Relaxed structures from a DFT study of an O vacancy near the interface of amorphous ZrO2 on amorphous SiO2

They can include metastable forms and reference structures, such as a clean host or a free molecule. Learned potentials proposed many of the starting structures, and made any amorphous part.

A periodic cell (O149Si35Zr40), relaxed in r2SCAN:
224
Lattice="11 0 0 0 11 0 0 0 24.5741" pbc="T T T"
Si 8.275 2.211 0.144
Zr 8.103 7.428 0.189
Zr 3.346 10.751 0.249
O 1.421 3.279 0.457
O 0.972 8.729 0.57
Zr 4.299 7.51 0.933
O 9.455 2.896 1.035
O 7.746 0.956 1.059
Zr 10.877 4.48 1.219
O 6.198 8.051 1.154
O 1.681 0.371 1.284
Zr 10.831 10.348 1.302
O 8.986 9.233 1.385
Zr 7.012 10.012 1.476
O 4.065 0.936 1.882
O 8.743 6.58 1.949
O 3.558 9.319 1.868
Zr 2.416 2.203 2.037
O 0.73 5.833 2.349
O 3.337 6.735 2.491
O 10.404 0.793 2.628
O 4.06 3.392 2.655
Zr 5.621 2.022 2.938
O 7.286 3.12 2.852
O 0.143 9.058 2.944
O 5.797 10.86 3.012
Zr 9.127 2.12 3.19
O 9.753 4.229 3.161
O 1.119 3.217 3.264
Zr 1.561 7.621 3.308
Zr 9.262 8.22 3.325
O 7.424 9.073 3.261
Zr 7.794 5.168 3.385
O 5.838 5.688 3.452
Zr 3.652 10.451 3.554
Zr 3.971 5.208 3.807
O 2.449 1.047 3.88
O 8.101 0.67 4.276
Zr 0.255 4.998 4.417
O 10.834 7.108 4.442
O 2.695 8.8 4.503
O 8.337 6.8 4.603
O 2.092 5.979 4.671
O 5.365 1.775 4.814
Zr 6.637 10.074 4.884
Zr 1.153 1.986 5.131
O 10.012 2.373 5.141
O 9.166 9.183 5.29
O 4.628 10.23 5.267
O 3.822 3.861 5.412
O 7.627 4.289 5.437
O 6.084 8.219 5.498
O 4.371 6.312 5.616
O 0.288 0.162 5.678
Zr 6.554 6.202 5.651
O 1.247 3.886 5.826
Zr 9.193 0.31 6.016
O 10.119 5.323 6.135
Zr 9.675 7.369 6.271
Zr 4.153 8.379 6.26
Zr 4.44 2.264 6.557
O 2.405 1.624 6.734
Zr 9.014 3.622 6.695
Zr 2.746 5.182 6.678
O 7.267 10.662 6.717
O 8.42 1.778 7.185
O 7.978 6.711 7.206
O 0.437 8.034 7.164
Zr 0.843 10.06 7.241
O 2.782 9.689 7.44
O 4.868 0.552 7.654
O 3.217 6.991 7.65
O 5.967 2.876 7.773
O 9.806 10.328 7.775
O 5.086 8.759 8.037
O 0.012 3.034 8.102
O 3.415 3.67 8.052
O 1.232 5.496 8.112
Zr 6.784 0.932 8.309
O 5.747 5.704 8.343
O 8.748 4.182 8.637
Zr 1.801 2.222 8.689
O 0.933 0.39 8.773
Zr 1.631 7.399 8.892
Zr 7.74 6.008 9.117
Zr 3.981 10.338 9.099
Zr 10.802 4.619 9.363
O 9.757 6.474 9.398
Zr 5.073 4.003 9.452
Zr 4.848 7.341 9.458
O 8.411 1.091 9.723
O 3.352 1.297 9.67
O 0.371 8.911 9.693
O 6.059 10.448 9.733
O 3.13 8.504 9.799
Zr 10.09 10.754 9.786
O 6.899 7.598 9.948
O 3.723 5.771 10.114
O 5.947 2.187 10.253
O 1.366 3.513 10.42
O 6.855 4.609 10.414
O 1.028 6.247 10.619
Zr 7.963 2.889 10.702
O 9.033 9.258 10.778
O 9.829 3.716 11.039
Zr 10.387 7.648 11.056
Zr 7.019 9.352 11.138
O 10.839 0.904 11.177
O 3.966 3.635 11.243
O 5.077 8.303 11.464
O 3.858 10.567 11.457
Zr 4.223 1.651 11.594
Zr 2.549 5.061 11.641
Zr 0.214 2.579 12.065
O 8.954 6.617 12.1
O 7.338 10.883 12.318
Si 4.16 9.283 12.386
O 2.343 1.863 12.515
O 7.936 2.401 12.594
O 0.367 7.879 12.742
O 5.481 1.586 13.111
Si 7.046 1.186 13.213
O 0.981 4.333 13.151
O 3.437 5.91 13.211
O 7.245 8.197 13.166
O 2.927 8.67 13.234
Si 8.386 7.062 13.52
O 5.204 9.739 13.584
O 0.29 1.839 13.943
Si 1.838 1.412 14.012
O 2.021 10.851 14.226
Si 0.06 7.622 14.296
Si 6.148 8.662 14.322
O 7.705 5.891 14.399
O 9.618 4.161 14.455
O 9.457 7.83 14.476
Si 0.213 4.578 14.592
Si 4.294 6.047 14.562
O 5.333 7.309 14.597
Si 2.327 9.337 14.595
O 7.505 0.896 14.735
O 5.051 4.623 14.791
O 0.406 6.154 14.838
O 2.77 2.185 15.068
O 0.973 8.653 15.132
Si 8.394 4.768 15.349
O 7.03 9.364 15.484
O 3.406 9.281 15.805
O 7.209 3.814 15.944
O 3.45 6.298 15.945
Si 7.643 10.835 15.918
O 0.698 3.873 15.958
Si 5.591 3.928 16.156
O 4.922 2.479 16.465
O 9.168 10.866 16.485
Si 3.375 2.015 16.553
O 9.142 5.434 16.621
O 0.277 1.435 17.021
O 3.09 0.524 17.078
O 6.736 0.304 17.162
Si 0.872 2.953 17.261
Si 3.344 9.956 17.273
O 5.082 4.858 17.407
Si 4.214 6.242 17.379
O 2.469 2.928 17.546
Si 9.997 0.643 17.645
O 5.332 7.402 17.582
O 4.712 9.877 18.067
Si 8.924 5.712 18.187
O 2.319 9.108 18.199
O 9.135 1.791 18.438
O 7.639 6.608 18.389
Si 6.158 10.439 18.374
O 3.131 6.53 18.55
O 0.12 3.511 18.588
Si 6.457 7.592 18.73
O 7.034 9.109 18.693
O 10.196 6.494 18.783
O 10.402 10.566 18.792
O 8.658 4.327 18.974
Si 9.679 3.111 19.221
Si 2.583 7.9 19.258
O 6.073 0.39 19.653
O 1.219 7.557 19.989
Si 10.675 7.198 20.144
O 5.907 7.2 20.206
Si 9.932 10.189 20.297
O 3.612 8.406 20.421
O 9.881 8.582 20.45
O 8.473 10.776 20.644
O 9.778 2.885 20.834
Si 7.085 0.554 20.877
O 7.307 2.129 21.076
Si 4.734 7.584 21.25
O 10.98 10.869 21.335
O 10.476 6.169 21.391
Si 8.524 2.843 21.855
O 4.015 6.267 21.851
O 6.343 10.971 22.176
O 7.988 4.291 22.332
O 5.425 8.492 22.421
O 1.109 1.83 22.744
Si 0.505 0.307 22.787
O 2.736 4.054 22.837
O 5.351 4.271 22.849
Si 10.735 6.561 22.945
O 1.139 7.434 22.866
Si 3.98 5.121 23.004
O 1.786 10.242 23.118
O 8.836 1.973 23.202
Si 6.156 9.736 23.162
Si 6.825 4.45 23.466
O 9.565 7.514 23.471
Si 2.141 2.753 23.603
Si 1.7 8.651 23.729
O 7.506 9.291 23.91
O 10.508 0.035 24.001
O 10.8 5.324 23.999
O 3.297 8.602 24.025
O 3.269 1.764 24.201
O 7.033 5.88 24.154
O 3.947 5.855 24.437
O 5.355 10.363 24.466
O 7.021 3.244 24.553

A periodic cell (O149Si35Zr40, charge +1, net moment 1 μB), relaxed in r2SCAN:
224
Lattice="11 0 0 0 11 0 0 0 24.5741" pbc="T T T"
O 7.01 3.236 0.001
Si 8.268 2.206 0.151
Zr 8.087 7.414 0.191
Zr 3.34 10.747 0.23
O 1.421 3.266 0.454
O 0.971 8.711 0.581
Zr 4.289 7.51 0.912
O 9.448 2.896 1.046
O 7.74 0.962 1.093
Zr 10.884 4.466 1.197
O 6.186 8.037 1.164
O 1.68 0.362 1.287
Zr 10.831 10.335 1.302
O 8.975 9.211 1.403
Zr 7.002 9.999 1.479
O 4.062 0.937 1.877
O 3.54 9.312 1.862
Zr 2.411 2.193 2.03
O 8.71 6.551 1.978
O 0.736 5.816 2.339
O 3.357 6.717 2.49
O 10.408 0.78 2.634
O 4.064 3.401 2.647
Zr 5.624 2.013 2.921
O 7.284 3.142 2.887
O 0.131 9.046 2.949
O 5.788 10.849 3.009
Zr 9.125 2.1 3.188
O 9.729 4.234 3.172
O 1.105 3.208 3.257
Zr 1.556 7.614 3.28
Zr 9.243 8.219 3.334
O 7.399 9.053 3.272
Zr 7.815 5.16 3.388
Zr 3.645 10.446 3.537
O 5.869 5.668 3.57
Zr 3.976 5.197 3.807
O 2.441 1.042 3.874
O 8.093 0.652 4.269
Zr 0.276 4.976 4.406
O 10.819 7.081 4.417
O 2.688 8.785 4.49
O 8.284 6.767 4.619
O 2.107 5.972 4.664
O 5.345 1.77 4.791
Zr 6.626 10.062 4.888
Zr 1.144 1.963 5.131
O 10.002 2.363 5.136
O 9.172 9.151 5.287
O 4.62 10.219 5.257
O 3.817 3.868 5.401
O 7.608 4.346 5.478
O 4.396 6.302 5.647
O 6.075 8.203 5.554
O 0.276 0.15 5.69
O 1.249 3.873 5.818
Zr 6.531 6.222 5.809
Zr 9.181 0.305 6.022
O 10.124 5.31 6.116
Zr 9.712 7.353 6.268
Zr 4.104 8.396 6.257
Zr 4.429 2.255 6.544
O 2.396 1.623 6.731
Zr 9.023 3.618 6.706
Zr 2.733 5.173 6.691
O 7.259 10.661 6.709
O 8.406 1.781 7.175
O 8.009 6.768 7.227
O 0.438 8.029 7.158
Zr 0.822 10.062 7.27
O 2.77 9.709 7.434
O 4.863 0.553 7.645
O 3.172 7.007 7.612
O 5.955 2.881 7.749
O 9.785 10.336 7.78
O 3.413 3.669 8.038
O 5.066 8.756 8.023
O 10.995 3.041 8.087
O 1.226 5.487 8.112
Zr 6.773 0.942 8.312
O 5.785 5.733 8.258
O 8.741 4.2 8.626
Zr 1.789 2.226 8.691
O 0.911 0.406 8.784
Zr 1.623 7.394 8.904
Zr 7.76 6.033 9.142
Zr 3.979 10.343 9.102
Zr 5.078 4.008 9.426
Zr 10.796 4.616 9.368
O 9.773 6.481 9.392
Zr 4.849 7.352 9.457
O 8.403 1.114 9.722
O 3.342 1.297 9.657
O 0.368 8.918 9.673
O 6.053 10.452 9.727
O 3.127 8.501 9.787
Zr 10.068 10.774 9.799
O 6.892 7.614 9.942
O 3.736 5.768 10.074
O 5.943 2.2 10.225
O 1.355 3.51 10.412
O 6.839 4.632 10.393
O 1.036 6.249 10.621
Zr 7.946 2.9 10.714
O 9.026 9.266 10.779
O 9.814 3.723 11.035
Zr 10.387 7.664 11.059
O 10.821 0.912 11.19
O 3.965 3.64 11.211
Zr 7.012 9.363 11.155
O 5.067 8.306 11.449
O 3.85 10.567 11.444
Zr 4.2 1.656 11.591
Zr 2.554 5.062 11.64
Zr 0.202 2.589 12.08
O 8.939 6.627 12.069
O 7.346 10.908 12.305
Si 4.153 9.285 12.38
O 2.335 1.876 12.51
O 7.912 2.425 12.602
O 0.366 7.878 12.737
O 5.467 1.588 13.092
O 0.992 4.34 13.146
Si 7.033 1.197 13.217
O 3.451 5.912 13.193
O 7.245 8.204 13.158
O 2.925 8.671 13.229
Si 8.38 7.057 13.503
O 5.213 9.743 13.561
O 0.289 1.844 13.945
Si 1.838 1.418 14.014
O 2.029 10.856 14.205
Si 0.06 7.624 14.296
Si 6.148 8.667 14.32
O 9.629 4.172 14.44
O 7.701 5.88 14.37
O 9.455 7.816 14.46
Si 0.223 4.586 14.595
Si 4.299 6.048 14.556
O 5.334 7.314 14.585
Si 2.324 9.343 14.591
O 7.482 0.902 14.735
O 5.053 4.623 14.78
O 0.424 6.162 14.838
O 2.772 2.192 15.063
O 0.962 8.67 15.121
Si 8.395 4.769 15.335
O 7.028 9.373 15.478
O 3.402 9.283 15.797
O 7.212 3.813 15.928
O 3.454 6.301 15.935
Si 7.639 10.843 15.921
O 0.698 3.876 15.96
Si 5.594 3.927 16.147
O 4.926 2.478 16.454
O 9.17 10.878 16.472
Si 3.378 2.018 16.551
O 9.136 5.444 16.605
O 0.28 1.437 17.021
O 3.087 0.525 17.067
O 6.742 0.307 17.172
Si 0.875 2.954 17.266
Si 3.341 9.958 17.268
O 5.082 4.858 17.397
Si 4.215 6.241 17.374
O 2.473 2.931 17.543
Si 9.997 0.646 17.642
O 5.335 7.398 17.581
O 4.713 9.876 18.052
Si 8.927 5.714 18.176
O 2.319 9.109 18.196
O 9.136 1.791 18.44
O 7.649 6.615 18.389
Si 6.154 10.438 18.377
O 3.128 6.53 18.541
O 0.124 3.509 18.595
Si 6.46 7.59 18.729
O 7.03 9.109 18.699
O 10.206 6.49 18.768
O 10.394 10.562 18.786
O 8.662 4.329 18.963
Si 9.679 3.112 19.221
Si 2.581 7.899 19.253
O 6.057 0.383 19.661
O 1.218 7.563 19.992
Si 10.674 7.197 20.131
O 5.911 7.193 20.206
Si 9.921 10.182 20.288
O 3.614 8.4 20.419
O 9.872 8.575 20.444
O 8.464 10.775 20.642
O 9.766 2.887 20.837
Si 7.075 0.548 20.878
O 7.293 2.122 21.091
Si 4.735 7.574 21.243
O 10.964 10.858 21.337
O 10.468 6.167 21.381
O 4.015 6.256 21.847
Si 8.514 2.837 21.859
O 6.344 10.959 22.185
O 7.98 4.282 22.351
O 5.421 8.474 22.43
O 1.091 1.822 22.749
Si 0.484 0.3 22.786
O 2.725 4.048 22.833
O 5.339 4.255 22.863
Si 10.729 6.548 22.933
O 1.126 7.427 22.869
Si 3.971 5.113 22.997
O 1.768 10.238 23.128
O 8.828 1.968 23.213
Si 6.152 9.721 23.161
Si 6.812 4.436 23.476
O 9.556 7.485 23.489
Si 2.134 2.743 23.591
Si 1.687 8.645 23.729
O 7.499 9.277 23.923
O 10.495 0.023 24.009
O 10.805 5.306 23.988
O 3.286 8.605 24.015
O 3.261 1.753 24.193
O 7.018 5.866 24.173
O 3.933 5.852 24.431
O 5.351 10.345 24.474

A periodic cell (O149Si35Zr40, charge -2), relaxed in r2SCAN:
224
Lattice="11 0 0 0 11 0 0 0 24.5741" pbc="T T T"
O 7.043 3.632 0.054
Si 8.038 2.344 0.195
Zr 8.126 7.323 0.177
Zr 3.326 10.776 0.223
O 1.332 3.227 0.513
O 0.855 8.657 0.545
Zr 4.376 7.591 0.899
O 7.133 1.201 0.953
O 9.349 2.741 1.082
O 1.601 0.344 1.22
Zr 10.668 4.576 1.181
O 6.298 7.989 1.244
Zr 10.813 10.342 1.287
O 8.797 5.719 1.372
O 9.058 8.742 1.384
Zr 7.278 10.042 1.513
O 3.988 0.903 1.866
O 3.431 9.262 1.894
Zr 2.254 2.146 2.123
O 9.159 0.104 2.191
O 0.681 5.894 2.26
O 3.481 6.685 2.46
O 4.185 3.381 2.574
Zr 5.681 1.962 2.761
O 7.372 3.104 2.939
O 0.34 9.275 3.01
O 5.825 10.794 2.964
Zr 9.169 1.928 3.168
Zr 7.965 5.08 3.202
Zr 1.666 7.656 3.196
O 9.851 4.147 3.252
O 7.533 9.133 3.328
O 1.548 3.523 3.454
Zr 9.464 8.541 3.55
Zr 3.71 10.455 3.548
O 5.995 5.565 3.611
Zr 4.033 5.103 3.734
O 2.491 1.005 3.938
O 8.059 0.714 4.434
Zr 0.409 5.093 4.37
O 8.378 6.725 4.426
O 10.992 7.193 4.411
O 2.789 8.768 4.522
O 5.347 1.723 4.687
O 2.271 6.008 4.656
Zr 6.702 10.126 4.913
Zr 1.104 2.066 5.041
O 9.973 2.344 5.195
O 4.687 10.222 5.289
O 3.881 3.873 5.396
O 7.626 4.397 5.452
O 6.165 8.211 5.533
O 9.101 9.288 5.466
O 0.26 0.183 5.64
Zr 6.607 6.245 5.692
O 4.538 6.284 5.666
O 1.274 3.925 5.911
Zr 9.187 0.4 6.137
O 10.162 5.306 6.079
Zr 9.766 7.359 6.164
Zr 4.156 8.384 6.21
Zr 4.448 2.197 6.434
Zr 9.047 3.674 6.632
O 2.411 1.592 6.709
Zr 2.764 5.179 6.654
O 7.253 10.701 6.814
O 8.023 6.716 7.167
O 0.434 8.141 7.18
Zr 0.894 10.164 7.194
O 8.381 1.876 7.276
O 2.813 9.694 7.411
O 3.17 7.034 7.563
O 4.86 0.563 7.664
O 5.915 2.886 7.719
O 9.888 10.442 7.854
O 3.416 3.68 8.038
O 5.093 8.76 8.018
O 1.229 5.54 8.123
O 0.039 3.016 8.161
Zr 6.776 0.977 8.341
O 5.771 5.75 8.289
Zr 1.851 2.244 8.618
O 8.809 4.24 8.602
O 1.055 0.371 8.827
Zr 1.618 7.45 8.848
Zr 7.773 6.03 9.074
Zr 3.961 10.364 9.07
Zr 5.092 4.005 9.383
Zr 10.83 4.644 9.358
Zr 4.875 7.375 9.446
O 9.765 6.493 9.459
O 3.392 1.343 9.677
O 8.424 1.084 9.786
O 3.143 8.508 9.779
O 0.386 8.922 9.791
O 6.039 10.456 9.761
Zr 10.165 10.749 9.836
O 6.919 7.611 9.955
O 3.752 5.787 10.073
O 5.973 2.211 10.226
O 6.883 4.615 10.349
O 1.399 3.561 10.448
O 1.062 6.278 10.623
Zr 7.99 2.894 10.7
O 9.052 9.27 10.823
O 9.84 3.745 11.051
Zr 10.404 7.639 11.088
Zr 7.037 9.375 11.127
O 10.873 0.939 11.221
O 4.003 3.666 11.221
O 5.085 8.323 11.475
O 3.839 10.59 11.461
Zr 4.223 1.682 11.569
Zr 2.581 5.096 11.596
Zr 0.247 2.636 12.052
O 8.947 6.624 12.139
Si 4.155 9.306 12.376
O 7.335 10.87 12.378
O 2.369 1.895 12.534
O 7.921 2.408 12.6
O 0.379 7.813 12.794
O 5.471 1.599 13.106
Si 7.031 1.199 13.227
O 0.993 4.366 13.194
O 3.461 5.934 13.205
O 7.239 8.213 13.2
O 2.905 8.695 13.209
Si 8.375 7.073 13.547
O 5.176 9.752 13.602
O 0.296 1.892 13.948
Si 1.831 1.434 14.011
O 1.962 10.864 14.22
Si 0.05 7.595 14.342
Si 6.134 8.689 14.335
O 7.69 5.893 14.419
O 9.614 4.158 14.472
O 9.448 7.825 14.518
Si 0.212 4.568 14.628
Si 4.297 6.063 14.563
O 5.332 7.33 14.633
Si 2.295 9.351 14.567
O 7.45 0.943 14.776
O 5.049 4.633 14.8
O 0.385 6.142 14.929
O 2.763 2.178 15.09
O 0.965 8.652 15.147
Si 8.385 4.765 15.354
O 7.003 9.41 15.505
O 3.386 9.304 15.764
O 3.447 6.297 15.95
Si 7.64 10.869 15.94
O 7.2 3.811 15.954
O 0.668 3.86 16.012
Si 5.582 3.922 16.157
O 9.189 10.9 16.45
O 4.922 2.468 16.465
Si 3.372 2.013 16.568
O 9.129 5.424 16.628
O 3.092 0.525 17.104
O 0.294 1.419 17.067
Si 3.359 9.953 17.237
O 6.823 0.31 17.262
Si 0.873 2.941 17.312
O 5.055 4.833 17.416
Si 4.195 6.222 17.391
O 2.477 2.929 17.568
O 5.319 7.365 17.624
Si 9.986 0.644 17.656
O 4.769 9.851 17.939
Si 8.932 5.712 18.192
O 2.362 9.107 18.185
O 9.135 1.802 18.444
O 7.623 6.567 18.406
Si 6.173 10.396 18.403
O 3.099 6.51 18.549
O 0.141 3.471 18.665
O 10.201 6.538 18.727
O 7.027 9.056 18.732
Si 6.443 7.543 18.776
O 10.337 10.545 18.794
O 8.695 4.335 18.995
Si 9.677 3.096 19.274
Si 2.598 7.902 19.255
O 5.978 0.274 19.722
O 1.208 7.622 19.954
Si 10.675 7.215 20.11
O 5.898 7.136 20.244
Si 9.878 10.182 20.312
O 3.646 8.392 20.402
O 9.85 8.573 20.447
O 8.406 10.749 20.653
Si 7.012 0.512 20.925
O 9.685 2.854 20.883
O 7.217 2.098 21.023
O 10.509 6.13 21.3
Si 4.729 7.559 21.289
O 10.922 10.889 21.323
Si 8.378 2.854 21.857
O 3.954 6.265 21.866
O 7.844 4.329 22.222
O 6.316 10.972 22.264
O 5.43 8.492 22.425
Si 0.429 0.308 22.8
O 1 1.842 22.769
O 5.236 4.226 22.844
O 1.091 7.459 22.799
O 2.636 4.075 22.905
Si 10.732 6.514 22.872
Si 3.895 5.125 23.044
O 1.699 10.236 23.121
O 8.578 2.034 23.247
Si 6.161 9.704 23.233
Si 6.713 4.621 23.369
O 9.497 7.404 23.353
Si 2.045 2.748 23.655
Si 1.632 8.641 23.729
O 6.781 6.151 23.79
O 10.87 5.259 23.872
O 10.397 0.009 23.974
O 3.228 8.614 24.015
O 7.545 9.312 23.952
O 3.211 1.707 24.084
O 3.92 5.907 24.447
O 5.301 10.195 24.534

A periodic cell (O149Si35Zr40, charge -1, net moment 1 μB), relaxed in r2SCAN:
224
Lattice="11 0 0 0 11 0 0 0 24.5741" pbc="T T T"
O 7.029 3.658 0.065
Zr 8.098 7.346 0.146
Si 8.019 2.365 0.195
Zr 3.309 10.783 0.222
O 1.288 3.249 0.521
O 0.84 8.666 0.542
Zr 4.362 7.601 0.895
O 7.104 1.231 0.962
O 9.325 2.778 1.087
O 1.589 0.331 1.244
Zr 10.654 4.598 1.184
O 6.282 8.004 1.242
Zr 10.801 10.347 1.283
O 8.763 5.787 1.425
O 9.048 8.745 1.399
Zr 7.264 10.067 1.511
O 3.975 0.906 1.873
O 3.398 9.264 1.907
O 9.13 0.137 2.136
Zr 2.232 2.146 2.112
O 0.68 5.892 2.29
O 3.482 6.699 2.474
O 4.17 3.394 2.572
Zr 5.661 1.974 2.75
O 7.367 3.097 2.974
O 0.279 9.224 3.003
O 5.82 10.799 2.958
Zr 9.164 1.928 3.159
Zr 7.941 5.074 3.207
Zr 1.675 7.672 3.209
O 9.835 4.158 3.251
O 7.525 9.137 3.328
O 1.516 3.504 3.46
Zr 9.416 8.446 3.514
Zr 3.707 10.467 3.543
Zr 4.022 5.108 3.737
O 5.991 5.559 3.661
O 2.484 1.009 3.936
O 8.096 0.679 4.424
Zr 0.396 5.069 4.385
O 8.369 6.707 4.42
O 10.977 7.179 4.439
O 2.763 8.776 4.532
O 2.246 6.01 4.644
O 5.342 1.713 4.678
Zr 6.687 10.119 4.911
Zr 1.114 2.054 5.058
O 9.985 2.347 5.183
O 4.681 10.213 5.283
O 3.875 3.874 5.393
O 9.163 9.231 5.428
O 7.623 4.409 5.491
O 6.162 8.197 5.534
O 0.271 0.179 5.659
Zr 6.579 6.231 5.749
O 4.513 6.284 5.676
O 1.271 3.934 5.91
Zr 9.202 0.379 6.131
O 10.165 5.319 6.09
Zr 9.799 7.359 6.23
Zr 4.147 8.388 6.223
Zr 4.456 2.196 6.435
Zr 9.057 3.661 6.644
O 2.422 1.6 6.712
Zr 2.773 5.174 6.671
O 7.276 10.681 6.795
O 8.043 6.756 7.17
O 0.458 8.117 7.199
Zr 0.899 10.15 7.215
O 8.398 1.855 7.26
O 2.823 9.704 7.418
O 3.174 7.034 7.572
O 4.879 0.557 7.654
O 5.931 2.88 7.707
O 9.881 10.404 7.847
O 3.43 3.679 8.032
O 5.103 8.753 8.011
O 0.042 3.02 8.143
O 1.245 5.528 8.126
O 5.804 5.755 8.24
Zr 6.786 0.972 8.338
Zr 1.854 2.243 8.631
O 8.812 4.238 8.598
O 1.033 0.384 8.818
Zr 1.639 7.435 8.883
Zr 7.792 6.037 9.08
Zr 3.988 10.361 9.079
Zr 5.109 4 9.376
Zr 10.838 4.635 9.358
O 9.791 6.498 9.426
Zr 4.888 7.369 9.445
O 3.397 1.331 9.667
O 8.435 1.093 9.775
O 3.163 8.508 9.78
O 0.402 8.922 9.781
O 6.058 10.452 9.751
Zr 10.158 10.753 9.837
O 6.929 7.611 9.947
O 3.769 5.783 10.062
O 5.984 2.21 10.208
O 6.885 4.625 10.339
O 1.403 3.548 10.439
O 1.074 6.267 10.627
Zr 7.992 2.896 10.705
O 9.06 9.268 10.818
O 9.844 3.744 11.044
Zr 10.41 7.641 11.085
Zr 7.045 9.37 11.14
O 10.876 0.936 11.217
O 4.012 3.66 11.203
O 5.096 8.318 11.464
O 3.856 10.584 11.451
Zr 4.22 1.676 11.574
Zr 2.595 5.085 11.607
Zr 0.247 2.632 12.061
O 8.944 6.623 12.107
Si 4.166 9.298 12.372
O 7.35 10.881 12.36
O 2.372 1.897 12.529
O 7.926 2.414 12.601
O 0.386 7.803 12.783
O 5.479 1.597 13.092
Si 7.04 1.199 13.226
O 1.006 4.359 13.191
O 3.474 5.925 13.202
O 7.25 8.21 13.188
O 2.917 8.687 13.202
Si 8.379 7.058 13.527
O 5.194 9.747 13.587
O 0.302 1.883 13.946
Si 1.839 1.429 14.012
O 1.978 10.859 14.197
Si 0.059 7.588 14.336
Si 6.147 8.683 14.333
O 7.692 5.873 14.386
O 9.628 4.161 14.47
O 9.455 7.802 14.498
Si 0.227 4.566 14.632
Si 4.309 6.057 14.566
O 5.343 7.324 14.622
Si 2.303 9.347 14.56
O 7.455 0.935 14.77
O 5.058 4.626 14.798
O 0.411 6.139 14.924
O 2.771 2.173 15.087
O 0.966 8.656 15.132
Si 8.389 4.764 15.345
O 7.016 9.403 15.497
O 3.392 9.3 15.757
O 7.21 3.805 15.945
Si 7.646 10.865 15.94
O 0.676 3.855 16.015
O 3.463 6.297 15.952
Si 5.593 3.915 16.157
O 9.193 10.9 16.449
O 4.932 2.46 16.458
Si 3.383 2.007 16.567
O 9.115 5.45 16.615
O 3.103 0.519 17.099
O 0.3 1.414 17.066
Si 3.362 9.946 17.234
O 6.818 0.305 17.253
Si 0.882 2.934 17.316
O 5.065 4.824 17.415
Si 4.211 6.217 17.395
O 2.487 2.923 17.566
O 5.345 7.351 17.625
Si 9.993 0.641 17.656
O 4.771 9.833 17.937
Si 8.941 5.713 18.187
O 2.361 9.102 18.179
O 9.142 1.794 18.45
O 7.645 6.572 18.449
Si 6.172 10.391 18.397
O 3.117 6.513 18.553
O 0.153 3.46 18.672
O 10.222 6.526 18.718
O 7.035 9.06 18.733
Si 6.455 7.546 18.787
O 10.34 10.54 18.793
O 8.706 4.328 18.976
Si 9.683 3.092 19.273
Si 2.602 7.903 19.253
O 5.975 0.273 19.715
O 1.216 7.615 19.96
Si 10.681 7.212 20.1
O 5.899 7.153 20.257
Si 9.874 10.177 20.308
O 3.641 8.403 20.407
O 9.854 8.568 20.44
O 8.403 10.744 20.659
Si 7.008 0.51 20.917
O 9.678 2.861 20.887
O 7.21 2.096 21.021
O 10.501 6.135 21.301
Si 4.723 7.571 21.292
O 10.914 10.888 21.327
Si 8.367 2.857 21.852
O 3.947 6.278 21.876
O 7.825 4.331 22.22
O 6.305 10.978 22.259
O 5.418 8.495 22.447
Si 0.416 0.318 22.797
O 0.983 1.854 22.776
O 1.079 7.473 22.799
O 2.611 4.094 22.921
O 5.213 4.23 22.855
Si 10.712 6.541 22.864
Si 3.878 5.138 23.049
O 1.694 10.255 23.131
Si 6.144 9.72 23.235
O 8.561 2.047 23.254
O 9.478 7.438 23.338
Si 6.695 4.625 23.363
Si 2.012 2.771 23.665
Si 1.62 8.655 23.727
O 6.773 6.157 23.784
O 10.83 5.3 23.894
O 10.391 0.015 23.979
O 3.215 8.629 24.022
O 7.529 9.339 23.969
O 3.17 1.736 24.138
O 3.908 5.919 24.456
O 5.285 10.215 24.54
